Calculated properties

crystal; space group; case; functional; remark; result
SnCu2Au; #63; -; PBE+D3(BJ); -; density of states within about 0.2 eV of the Fermi energy 0.263 states/eV per atom
(110) ordered Zn0.5Cd0.5O surface; #123; t_film = 9.2 Å; PBEsol+D4; -; density of states within about 0.2 eV of the Fermi energy 0.042 states/eV per atom
(001) rock-salt hafnium carbide surface; -; t_film = 4.7 Å; PBE+SOC; doubtful; density of states within about 0.2 eV of the Fermi energy 0.127 states/eV per atom
(100) ReTaSi4 surface; #12; t_film = 7.9 Å; GGA-PBE; -; density of states within about 0.2 eV of the Fermi energy 0.577 states/eV per atom
NiAs-type CrTe; P63/mmc; (10-10) surface, 7.0 Å film; GGA-PBEsol; -; "density of states within about 0.2 eV of the Fermi energy 0.570 states/eV per atom; near-E_F spin polarization 17.32 %; maximum local spin moment 3.186 μ_B"
(001) C49 hafnium disilicide surface; #63; t_film = 9.1 Å; GGA-PBE; -; density of states within about 0.2 eV of the Fermi energy 0.292 states/eV per atom
ZnSiPAs; R3m; (11-20) surface, 9.7 Å film; GGA-PBE; -; density of states within about 0.2 eV of the Fermi energy 0.242 states/eV per atom
hafnium ditelluride; #164; -; PBE+D3(BJ); -; "density of states within about 0.2 eV of the Fermi energy 0.297 states/eV per atom; mean Fermi speed 5.127 10⁵ m/s"
(0001) hcp zirconium surface; -; t_film = 7.8 Å; r2SCAN meta-GGA; -; density of states within about 0.2 eV of the Fermi energy 1.738 states/eV per atom
Cu; Fm-3m; (110) surface, 8.8 Å film; DFT-LDA; -; density of states within about 0.2 eV of the Fermi energy 0.292 states/eV per atom
CuAl; #123; -; GGA-PBEsol; -; "density of states within about 0.2 eV of the Fermi energy 0.309 states/eV per atom; mean Fermi speed 9.537 10⁵ m/s"
(110) fluorite-type CuAl2 surface; -; t_film = 10.1 Å; rSCAN; -; density of states within about 0.2 eV of the Fermi energy 0.320 states/eV per atom